Computed values

Q: What does r2SCAN give for the (110) surface of tetragonal Hf₄Pd in I4/mmm (4.5 Å film)?
A: The specific surface energy is 1.70 J/m2.

Q: What does LDA give for a neutral missing arsenic atom (v_As) (site 1 of 5) in rhombohedral ordered GaP₀.₃₇₅As₀.₆₂₅ in R3m (48-atom cell, from the pure elements) (remark: doubtful: it includes the strain energy of another functional's geometry)?
A: The ΔEf is 3.34 eV.

Task: estimate the r2SCAN result for the (112̄0) surface of trigonal ordered Ba₀.₅Sr₀.₅PtGa in P3̄m1 (6.5 Å film).
Answer: WF 2.94 eV

Task: estimate the LDA result for the (112̄0) surface of hexagonal RbY₂TlS₄ in P6̄m2 (10.0 Å film) (remark: doubtful: it includes the strain energy of another functional's geometry).
Answer: specific surface energy 0.79 J/m2

Task: estimate the AM05+U result for a cobalt-for-tungsten substitution (Co_W) in alpha-WO₃ in P4/ncc (1 in 8).
Answer: calculated energy gap between occupied and unoccupied states 0.036 eV

Task: estimate the rev-vdW-DF2 result for a cadmium-for-indium substitution (Cd_In) (6-fold site) in tetragonal In₃S₄ in I4₁/amd (1 in 12) (remark: doubtful: it includes the strain energy of another functional's geometry).
Answer: substitutional energy -0.45 eV

Task: estimate the r2SCAN result for tetragonal ordered MgSn₀.₅Si₀.₅As₂ in I4̄.
Answer: calculated direct band gap 1.560 eV

Task: estimate the r2SCAN result for a neutral missing nickel atom (v_Ni) (site 2 of 4) in tetragonal HfNi₉Si₂ in P4/mmm (48-atom cell).
Answer: density of states within about 0.4 eV of the Fermi energy 0.545 states/eV per atom